compound	space group	system	method	remark	equilibrium log₁₀[c_pair/(c1 c2)] in dilute solution at 100 °C (c1 and c2 for unpaired atoms, all concentrations per host atom)	equilibrium log₁₀[c_pair/(c1 c2)] in dilute solution at 400 °C (c1 and c2 for unpaired atoms, all concentrations per host atom)
cubic Cu	Fm-3m	Ti-P pair (Ti on Cu's site and P on Cu's site), periodic simulation cell of 108 sites	r²SCAN	not checked against measurements; only an order of magnitude, with no vibrational entropy	5.2	3.4